Relaxed structures from a DFT study of Si on Al's site at the As core of the 30° Shockley partial in AlAs (F-43m)

They can include metastable forms and reference structures, such as a clean host or a free molecule. Learned potentials proposed many of the starting structures, and made any amorphous part.

The defect in the dipole's cell (Al287As288Si, charge -1), relaxed in r2SCAN:
576
Lattice="21.4726 -19.6914 0.9582 20.3661 19.6914 -0.876 0 0 16.0645" pbc="T T T"
As 12.516 9.415 -0.379
Al 14.851 10.227 -0.255
Al 28.802 10.255 -0.313
As 17.213 6.132 -0.208
As 24.198 6.147 -0.177
Al 19.537 6.949 -0.174
Al 26.51 6.969 -0.231
As 19.521 9.411 -0.186
As 26.488 9.438 -0.232
Al 21.841 10.233 -0.18
As 14.88 12.692 -0.227
Al 17.213 13.509 -0.151
Al 24.173 13.525 -0.171
Al 24.261 3.685 -0.122
As 21.857 12.692 -0.142
As 17.275 15.969 -0.059
As 24.211 15.981 -0.091
Al 15.086 0.391 0.037
Al 19.609 16.805 -0.034
As 12.779 -0.443 0.105
Al 26.909 -2.864 0.22
Al 12.967 -2.887 0.264
As 29.343 -6.955 0.38
As 31.692 -3.6 0.369
Si 10.701 -6.127 0.477
Al 31.672 -6.087 0.472
As 10.652 -3.738 0.478
As 8.462 -6.954 0.59
Al 6.16 -2.868 0.726
Al 34.046 -2.822 0.829
As 6.34 -0.416 0.862
Al 4.049 0.42 0.951
As 41.256 -0.424 1.081
Al 38.965 0.411 1.139
As 34.207 -0.377 1.23
As 4.253 2.879 1.208
Al 6.613 3.674 1.275
As 6.66 6.143 1.37
Al 34.544 3.747 1.479
As 34.587 6.199 1.514
Al 9.007 6.927 1.546
As 32.235 3.023 1.635
Al 11.348 10.261 1.606
As 11.405 2.789 1.664
As 13.699 6.119 1.706
Al 29.954 7.008 1.657
As 29.935 9.459 1.682
Al 13.729 3.648 1.783
Al 27.723 3.685 1.826
As 20.711 6.136 1.84
As 27.663 6.149 1.77
Al 16.028 6.943 1.786
Al 23.028 6.954 1.831
As 16.023 9.408 1.764
As 23.003 9.413 1.823
Al 18.351 10.228 1.819
Al 25.317 10.233 1.788
As 25.331 12.687 1.814
As 30.079 -0.431 1.916
As 18.458 2.862 1.884
As 25.421 2.861 1.89
Al 20.774 3.678 1.898
As 18.373 12.69 1.857
Al 20.698 13.516 1.875
Al 23.075 16.818 1.941
As 16.298 -0.414 2.047
As 23.259 -0.421 2.031
Al 18.598 0.408 2.022
Al 25.563 0.403 2
As 20.751 15.975 1.963
Al 11.596 0.351 2.127
As 18.755 -16.816 2.213
Al 21.074 -15.988 2.175
Al 21.142 -6.147 2.247
As 21.083 -3.691 2.173
Al 16.429 -2.863 2.189
Al 23.4 -2.876 2.178
As 21.144 -13.526 2.25
Al 16.531 -12.692 2.308
Al 23.47 -12.707 2.259
As 16.536 -10.235 2.331
As 23.493 -10.245 2.283
Al 18.851 -9.421 2.284
Al 25.823 -9.436 2.325
As 18.824 -6.964 2.263
As 25.813 -6.973 2.294
Al 14.19 -6.128 2.311
As 14.124 -3.688 2.276
As 28.099 -3.692 2.268
Al 30.421 -2.834 2.305
Al 32.209 0.669 2.302
Al 11.877 -9.439 2.422
As 11.842 -6.948 2.406
Al 28.142 -6.152 2.364
As 30.498 -10.281 2.464
As 32.842 -6.948 2.512
Al 9.546 -2.881 2.614
Al 7.267 -6.154 2.655
Al 35.185 -6.161 2.728
As 7.257 -3.727 2.716
As 35.24 -3.699 2.818
Al 37.594 -2.887 2.915
Al 7.485 0.402 2.919
As 2.871 -0.41 2.952
Al 0.571 0.417 3.021
As 37.809 -0.432 3.124
As 9.639 -0.553 3.174
Al 35.51 0.371 3.222
As 7.773 2.85 3.296
As 35.662 2.854 3.447
Al 33.426 7.016 3.528
Al 10.155 3.574 3.601
As 10.175 6.069 3.587
As 12.514 9.41 3.638
Al 31.142 3.826 3.675
As 31.101 6.263 3.663
Al 12.502 6.928 3.689
Al 28.774 10.242 3.713
As 14.953 2.846 3.822
As 28.887 2.861 3.822
As 17.215 6.134 3.808
As 24.191 6.135 3.837
Al 19.538 6.95 3.842
Al 26.5 6.957 3.784
As 19.52 9.41 3.828
As 26.47 9.413 3.785
Al 14.847 10.229 3.761
Al 21.84 10.231 3.836
As 14.872 12.697 3.79
Al 24.175 13.519 3.844
As 21.948 2.857 3.914
Al 17.271 3.676 3.875
Al 24.254 3.677 3.891
As 21.857 12.69 3.871
Al 17.206 13.511 3.867
As 24.203 15.976 3.932
As 19.788 -0.418 4.033
As 26.691 -0.422 4.041
Al 22.088 0.401 4.023
Al 28.993 0.381 3.96
As 17.262 15.972 3.965
Al 19.596 16.807 3.983
As 12.886 -0.435 4.141
Al 15.164 0.394 4.069
As 22.224 -16.811 4.175
Al 17.599 -15.996 4.234
Al 24.56 -15.989 4.181
As 17.602 -3.693 4.194
As 24.578 -3.699 4.208
Al 19.91 -2.871 4.167
Al 26.899 -2.871 4.243
As 17.669 -13.53 4.302
As 24.63 -13.525 4.266
Al 19.986 -12.708 4.265
Al 26.968 -12.717 4.33
As 20.003 -10.245 4.29
As 26.997 -10.247 4.347
Al 15.373 -9.422 4.341
Al 22.325 -9.428 4.287
As 15.328 -6.97 4.317
As 22.308 -6.969 4.263
Al 24.634 -6.157 4.288
Al 17.648 -6.146 4.262
Al 12.98 -2.879 4.306
As 13.055 -10.221 4.416
Al 29.334 -9.431 4.449
As 29.345 -6.951 4.397
As 31.705 -3.591 4.381
Al 10.706 -6.19 4.519
Al 31.676 -6.082 4.486
As 8.404 -7.005 4.628
As 10.712 -3.772 4.556
Al 6.147 -2.867 4.759
Al 34.082 -2.852 4.831
As 6.281 -0.408 4.913
Al 32.275 0.669 4.89
Al 4.003 0.424 4.996
As 41.224 -0.419 5.092
Al 38.924 0.412 5.166
As 4.239 2.882 5.234
As 34.41 -0.443 5.263
Al 6.598 3.681 5.296
As 6.655 6.147 5.393
Al 34.563 3.76 5.472
As 34.588 6.211 5.518
Al 9.003 6.926 5.561
Al 11.346 10.261 5.621
As 11.388 2.762 5.677
As 32.276 3.001 5.654
As 13.692 6.104 5.721
Al 29.946 7.013 5.691
As 29.938 9.454 5.704
Al 13.726 3.629 5.794
Al 27.713 3.683 5.816
As 27.657 6.144 5.784
Al 16.024 6.936 5.801
Al 23.027 6.949 5.846
As 16.019 9.401 5.778
As 22.994 9.405 5.84
Al 18.347 10.222 5.834
Al 25.307 10.22 5.805
As 25.3 12.673 5.843
As 18.47 2.863 5.897
As 25.412 2.858 5.903
Al 20.782 3.678 5.914
As 20.712 6.135 5.855
As 18.37 12.683 5.87
Al 20.694 13.51 5.888
As 30.272 -0.364 5.96
Al 18.652 0.41 6.038
Al 25.53 0.4 6.028
As 20.738 15.969 5.976
Al 23.056 16.811 5.957
As 16.375 -0.425 6.06
As 23.235 -0.426 6.054
Al 11.613 0.325 6.128
As 18.742 -16.815 6.23
Al 21.064 -15.987 6.192
As 21.078 -3.693 6.19
Al 16.456 -2.877 6.206
Al 23.394 -2.879 6.195
As 21.139 -13.524 6.267
Al 16.531 -12.685 6.321
Al 23.466 -12.705 6.275
As 16.529 -10.23 6.344
As 23.492 -10.241 6.299
Al 18.844 -9.419 6.299
Al 25.824 -9.43 6.345
As 18.812 -6.963 6.275
As 25.819 -6.965 6.312
Al 14.195 -6.17 6.35
Al 21.132 -6.149 6.261
As 14.167 -3.723 6.283
As 28.122 -3.67 6.282
Al 30.451 -2.797 6.318
Al 28.151 -6.136 6.38
As 30.497 -10.283 6.481
Al 11.902 -9.481 6.46
As 11.91 -7.051 6.456
As 32.838 -6.949 6.529
Al 9.557 -3.016 6.619
Al 7.239 -6.198 6.655
As 7.239 -3.76 6.735
Al 35.181 -6.161 6.753
As 35.225 -3.698 6.858
Al 37.575 -2.878 6.939
As 2.82 -0.416 6.972
Al 0.539 0.421 7.03
Al 7.347 0.414 6.994
As 9.537 -0.619 7.228
As 37.755 -0.417 7.17
Al 35.458 0.44 7.302
As 7.773 2.843 7.316
As 35.654 2.904 7.474
Al 10.169 3.576 7.621
As 10.174 6.068 7.601
Al 33.43 6.985 7.557
Al 31.117 3.756 7.667
As 31.111 6.206 7.67
Al 12.504 6.929 7.702
As 12.513 9.41 7.652
Al 28.769 10.242 7.723
As 14.966 2.851 7.831
As 28.85 2.881 7.83
As 17.217 6.137 7.822
Al 26.498 6.948 7.802
As 19.516 9.409 7.846
As 26.468 9.404 7.8
Al 14.848 10.223 7.776
As 14.877 12.688 7.804
Al 29.024 0.43 7.914
As 21.952 2.857 7.934
Al 17.282 3.68 7.885
Al 24.259 3.676 7.91
As 24.189 6.133 7.855
Al 19.54 6.951 7.857
Al 21.835 10.227 7.852
As 21.841 12.685 7.891
Al 17.21 13.506 7.881
Al 24.154 13.511 7.864
As 24.182 15.965 7.945
As 26.723 -0.414 8.031
Al 15.22 0.403 8.043
As 17.264 15.966 7.972
Al 19.594 16.803 7.999
As 12.969 -0.461 8.075
As 19.795 -0.418 8.07
Al 22.09 0.401 8.055
As 22.214 -16.808 8.191
Al 24.55 -15.982 8.203
As 17.613 -3.697 8.222
As 24.582 -3.693 8.223
Al 19.916 -2.872 8.19
Al 17.601 -15.984 8.256
As 17.664 -13.518 8.321
As 24.625 -13.521 8.283
Al 19.982 -12.701 8.282
As 19.998 -10.239 8.307
Al 22.322 -9.424 8.303
As 22.302 -6.964 8.279
Al 17.659 -6.151 8.291
Al 24.631 -6.153 8.304
Al 13.015 -2.913 8.292
Al 26.906 -2.865 8.253
Al 26.967 -12.723 8.356
As 26.996 -10.252 8.366
Al 15.37 -9.431 8.368
As 15.351 -6.979 8.355
As 29.342 -6.954 8.413
As 31.691 -3.599 8.401
As 13.063 -10.261 8.459
Al 29.332 -9.434 8.466
Al 10.751 -6.301 8.498
Al 31.672 -6.086 8.504
As 10.783 -3.898 8.504
As 8.408 -7.01 8.633
Al 6.12 -2.879 8.766
Al 34.046 -2.82 8.86
As 6.171 -0.418 8.96
Al 3.921 0.435 9.019
As 41.229 -0.424 9.107
Al 38.946 0.413 9.167
As 34.21 -0.375 9.261
As 4.232 2.884 9.252
Al 6.609 3.654 9.331
As 6.657 6.127 9.415
Al 34.541 3.754 9.518
As 34.58 6.207 9.561
Al 9.004 6.92 9.581
Al 11.346 10.259 9.637
As 11.442 2.804 9.687
As 32.234 3.022 9.669
As 13.708 6.131 9.734
Al 29.951 7.003 9.689
As 29.94 9.447 9.708
As 9.6 -0.626 9.81
Al 13.761 3.667 9.806
As 27.661 6.14 9.803
Al 16.037 6.95 9.817
As 16.024 9.412 9.797
Al 25.31 10.226 9.814
As 18.466 2.863 9.914
As 25.419 2.858 9.925
Al 20.779 3.679 9.929
Al 27.721 3.679 9.86
As 20.711 6.136 9.871
Al 23.026 6.951 9.863
As 22.997 9.408 9.856
Al 18.351 10.228 9.853
As 18.369 12.688 9.892
As 25.309 12.68 9.853
Al 20.693 13.51 9.912
As 30.079 -0.43 9.95
Al 11.802 0.379 10.04
Al 25.562 0.401 10.037
As 20.732 15.968 9.996
Al 23.049 16.808 9.975
As 16.345 -0.419 10.085
As 23.257 -0.422 10.074
Al 18.631 0.41 10.063
As 18.745 -16.814 10.245
Al 21.062 -15.983 10.21
As 21.083 -3.691 10.213
Al 16.453 -2.872 10.222
Al 23.399 -2.877 10.214
As 21.137 -13.522 10.282
Al 16.525 -12.687 10.346
Al 23.463 -12.703 10.293
As 23.488 -10.242 10.315
Al 18.843 -9.419 10.322
As 18.815 -6.962 10.307
As 25.81 -6.972 10.327
Al 21.135 -6.148 10.284
As 14.165 -3.717 10.305
As 28.097 -3.691 10.301
Al 30.42 -2.833 10.338
Al 32.211 0.668 10.335
As 16.527 -10.231 10.373
Al 25.82 -9.435 10.362
Al 14.191 -6.166 10.369
Al 28.14 -6.151 10.397
Al 9.59 -3.013 10.448
As 30.497 -10.287 10.496
Al 11.901 -9.477 10.488
As 11.905 -7.046 10.516
As 32.84 -6.95 10.543
Al 7.247 -6.181 10.648
As 7.265 -3.738 10.729
Al 35.184 -6.162 10.76
As 35.237 -3.7 10.85
Al 37.591 -2.888 10.949
Al 7.535 0.348 10.913
As 2.78 -0.42 11
Al 0.509 0.423 11.062
As 37.807 -0.432 11.161
Al 35.509 0.37 11.257
As 7.83 2.794 11.325
As 35.66 2.854 11.482
Al 10.2 3.574 11.643
As 10.184 6.067 11.615
Al 33.426 7.018 11.591
Al 31.142 3.826 11.709
As 31.102 6.262 11.697
Al 12.51 6.934 11.72
As 12.515 9.414 11.669
Al 28.774 10.244 11.724
As 17.22 6.139 11.84
Al 26.5 6.957 11.813
As 26.47 9.414 11.812
Al 14.849 10.232 11.794
As 14.872 12.699 11.823
As 14.961 2.859 11.851
As 21.945 2.858 11.95
As 28.887 2.862 11.858
Al 17.28 3.68 11.904
Al 24.253 3.677 11.925
As 24.191 6.136 11.87
Al 19.542 6.952 11.874
As 19.522 9.412 11.862
Al 21.842 10.231 11.869
As 21.859 12.69 11.909
Al 17.206 13.511 11.902
Al 24.177 13.519 11.88
Al 28.994 0.381 11.996
As 17.26 15.972 12
As 24.206 15.974 11.951
Al 19.593 16.806 12.022
As 12.876 -0.432 12.117
As 19.78 -0.415 12.09
As 26.692 -0.421 12.077
Al 15.155 0.407 12.061
Al 22.083 0.402 12.067
As 22.21 -16.808 12.208
Al 24.549 -15.981 12.221
As 17.603 -3.689 12.244
As 24.578 -3.697 12.244
Al 19.91 -2.87 12.209
Al 17.595 -15.996 12.269
As 17.667 -13.529 12.336
As 24.624 -13.519 12.3
Al 19.984 -12.707 12.3
As 20.002 -10.244 12.324
Al 22.324 -9.427 12.321
As 22.308 -6.968 12.297
Al 24.633 -6.155 12.322
Al 17.649 -6.143 12.317
Al 12.985 -2.883 12.287
Al 26.9 -2.87 12.277
Al 26.968 -12.725 12.371
As 26.998 -10.253 12.38
Al 15.371 -9.417 12.393
As 15.328 -6.964 12.391
As 29.345 -6.953 12.428
As 31.704 -3.592 12.413
As 13.055 -10.219 12.504
Al 29.334 -9.434 12.481
Al 10.707 -6.191 12.493
Al 31.675 -6.084 12.518
As 10.721 -3.771 12.475
As 8.405 -7.002 12.634
Al 6.147 -2.856 12.766
Al 34.081 -2.854 12.864
As 6.25 -0.401 12.897
Al 32.278 0.667 12.925
Al 3.979 0.427 12.986
As 41.212 -0.421 13.148
Al 38.916 0.41 13.21
As 34.412 -0.445 13.299
As 4.25 2.879 13.254
Al 6.629 3.636 13.328
As 6.665 6.116 13.418
Al 34.565 3.753 13.512
As 34.595 6.203 13.565
Al 9.007 6.919 13.592
As 11.432 2.802 13.715
As 32.277 3 13.688
Al 29.949 7.015 13.722
As 29.932 9.464 13.727
Al 11.347 10.259 13.654
As 9.471 -0.582 13.843
Al 13.746 3.662 13.828
Al 27.713 3.689 13.849
As 13.706 6.13 13.753
As 27.658 6.153 13.816
Al 16.035 6.949 13.833
As 16.026 9.412 13.811
Al 25.317 10.231 13.831
As 18.459 2.863 13.934
As 25.413 2.862 13.937
Al 20.776 3.677 13.949
As 20.713 6.136 13.889
Al 23.029 6.953 13.879
As 23.003 9.412 13.873
Al 18.354 10.228 13.868
As 18.376 12.689 13.904
As 25.331 12.684 13.88
Al 20.7 13.515 13.923
As 30.275 -0.365 13.994
As 20.753 15.973 14.007
Al 23.076 16.816 13.983
As 16.292 -0.41 14.108
As 23.235 -0.423 14.092
Al 11.64 0.354 14.095
Al 18.597 0.409 14.08
Al 25.53 0.403 14.063
Al 21.061 -15.987 14.227
As 21.079 -3.692 14.229
Al 16.434 -2.86 14.24
Al 23.394 -2.877 14.231
As 18.74 -16.817 14.263
As 21.139 -13.525 14.3
Al 23.466 -12.704 14.31
As 23.494 -10.241 14.331
Al 18.851 -9.419 14.337
As 18.824 -6.963 14.316
As 25.822 -6.964 14.343
Al 21.141 -6.147 14.298
As 14.129 -3.684 14.317
As 28.124 -3.67 14.314
Al 16.536 -12.688 14.359
As 16.537 -10.232 14.384
Al 25.826 -9.429 14.375
Al 14.185 -6.124 14.409
Al 28.153 -6.137 14.412
Al 30.452 -2.797 14.351
As 30.498 -10.288 14.511
Al 11.876 -9.436 14.529
Al 9.538 -2.891 14.459
As 11.834 -6.949 14.573
As 32.838 -6.95 14.561
Al 7.263 -6.157 14.644
As 7.258 -3.733 14.742
Al 35.18 -6.161 14.787
As 35.226 -3.698 14.892
Al 7.544 0.373 14.919
Al 37.577 -2.88 14.975
As 2.859 -0.413 15.004
Al 0.569 0.418 15.069
As 37.758 -0.421 15.214
Al 35.461 0.433 15.341
As 7.809 2.82 15.351
As 35.66 2.893 15.508
As 10.181 6.076 15.633
Al 33.429 6.992 15.589
Al 10.18 3.586 15.653
Al 31.119 3.759 15.7
As 31.111 6.213 15.702
Al 12.508 6.934 15.737
Al 29.026 0.433 15.945
As 14.943 2.847 15.872
As 28.852 2.885 15.862
Al 17.266 3.671 15.924
As 21.952 2.863 15.967
As 19.772 -0.414 16.097
As 26.727 -0.413 16.061
Al 22.076 0.405 16.085
As 22.225 -16.81 16.219
Al 24.563 -15.988 16.227
Al 19.904 -2.868 16.222
Al 17.605 -15.99 16.291
As 24.631 -13.525 16.313
Al 19.989 -12.705 16.316
As 20.008 -10.243 16.339
Al 22.329 -9.426 16.336
As 22.312 -6.966 16.312
Al 24.638 -6.152 16.335
Al 17.665 -6.141 16.321
As 17.595 -3.687 16.253
As 24.586 -3.693 16.255
As 17.672 -13.525 16.353
Al 26.973 -12.726 16.373
As 26.999 -10.254 16.391
Al 15.377 -9.424 16.399
As 15.351 -6.968 16.385
As 13.063 -10.241 16.492
Al 29.334 -9.435 16.495
